First-principles data

Crystal & System & Theory & Remark & Result \\
\hline
amorphous SiO$_{2}$ bearing 4.1 OH groups per square nanometer & C atom (in C3H9HfNO; bonded to 3 H and N) of the adsorbed product of the step (O)2Hf(NEtMe)2* + H2O → (O)2Hf(NEtMe)(OH)* + HNEtMe (earlier: Hf(NEtMe)4 binds at O-H and loses NEtMe as HNEtMe, then the grafted group loses NEtMe as HNEtMe to another O-H), adsorption density 0.69 nm⁻² & PBEsol ΔSCF on r2SCAN+rVV10 geometries & not checked against measurements; one small patch, and a learned potential made the glass; the surface is metastable, as it has a lower form; the product may have lower forms & core-level shift of C 1s, referenced to C bonded to 3 H and N in isolated Hf(NEtMe)4, mean of 4 such atoms 0.12 eV \\
pristine monoclinic ZrO$_{2}$($\bar{1}$11) & C atom (bonded to 3 H and In; C-In 2.16 Å) of intact adsorbed InMe3, adsorption density 0.75 nm⁻² & PBEsol ΔSCF on r2SCAN+rVV10 geometries & not checked against measurements & C 1s core-level shift relative to C bonded to 3 H and In in gas-phase InMe3 -1.03 eV \\
Si(100)-(2×1), with one F on each dimer atom & C atom (in C5H2F6O2; bonded to 3 F and C; C-F 1.34 Å, C-C 1.52 Å) of reacted hexafluoroacetylacetone (enol) (inserted into a surface Si-Si bond), coverage 0.85 per nm² & HSE06 ΔSCF on r2SCAN+rVV10 geometries & not checked against measurements; other products may be lower & C 1s core-level shift with respect to the C atom of gaseous hexafluoroacetylacetone that is bonded to 3 F and C and lies 1.32, 1.34, 1.35 and 1.54 Å from its heavy neighbours -1.03 eV \\
clean (10$\bar{1}$0)-oriented AlN surface & C atom (bonded to 3 H and C; one of 4 alike) of intact adsorbed Hf(NEtMe)4, adsorption density 0.59 nm⁻² & PBEsol ΔSCF on r2SCAN+rVV10 geometries & not checked against measurements; partly dissociated, with a bond stretched by over 18%; at best metastable, as a reacted form is lower & C 1s CLS (ref.: C bonded to 3 H and 1 C in gaseous Hf(NMeEt)4) -0.25 eV \\
clean (100)-oriented TiN surface & C atom (in C4H10Al; bonded to 2 H, C and Al; one of 2 alike) of the adsorbed product of the step AlEt3 → AlEt2* + Et*, adsorption density 0.86 nm⁻² & r2SCAN ΔSCF on r2SCAN+rVV10 geometries & not checked against measurements; the product may have lower forms & core-level C 1s binding-energy shift (relative to C bonded to 2 H, C and Al in gaseous AlEt3, after adding the adsorbate-free surface's work function) -2.28 eV; initial-state part of the C 1s shift (relative to C bonded to 2 H, C and Al in gaseous AlEt3, after adding the adsorbate-free surface's work function) -0.07 eV; final-state (screening) part of the C 1s shift (relative to C bonded to 2 H, C and Al in gaseous AlEt3, after adding the adsorbate-free surface's work function) -2.21 eV \\
Cl-terminated Si$_{0.5}$Ge$_{0.5}$(100)-(2×1) (one Cl per dimer atom) & C atom (in C8H24HfN4; bonded to 3 H and N; C-N 1.44 Å; one of 6 alike) of reacted Hf(NMe2)4 (turned into C8H24ClHfN4 (with Cl from the slab, on Si)), adsorption density 0.82 nm⁻² & r2SCAN ΔSCF on r2SCAN+rVV10 geometries & not checked against measurements; one random arrangement of the alloy; other products may be lower & C 1s core-level shift (CLS) vs. C bonded to 3 H and N in gas-phase TDMAH, averaged over 8 such atoms -0.21 eV; ground-state (initial-state) contribution to the C 1s binding-energy shift relative to C bonded to 3 H and N in gaseous Hf(NMe2)4, averaged over 8 such atoms 0.79 eV; screening contribution to the C 1s CLS relative to gas-phase TDMAHf (C bonded to 3 H and N, averaged over 8 such atoms) -1.00 eV \\
hydroxylated alpha-phase Al$_{2}$O$_{3}$ (0001) with 15.3 × 10¹⁴ bridging OH groups per cm² & C atom (in a molecule with no bond to the surface; bonded to 3 H and Pt; one of 3 alike) of intact adsorbed Pt(MeCp)Me3, adsorption density 0.73 nm⁻² & PBEsol ΔSCF on r2SCAN+rVV10 geometries & not checked against measurements & core-level C 1s binding-energy shift (relative to C bonded to 3 H and Pt in gaseous Pt(MeCp)Me3) -0.70 eV \\
adsorbate-free β-Si$_{3}$N$_{4}$(0001) & C atom (bonded to H and 2 C) of intact adsorbed Pt(MeCp)Me3, adsorption density 0.67 nm⁻² & PBEsol ΔSCF on r2SCAN+rVV10 geometries & not checked against measurements; the surface is metastable, as it has a lower form; partly dissociated, with a bond stretched by over 18%; at best metastable, as a reacted form is lower & core-level C 1s binding-energy shift (relative to C bonded to H, 2 C and Pt in gaseous Pt(MeCp)Me3, 1.43, 1.43 and 2.33 Å from its heavy neighbours) -0.04 eV \\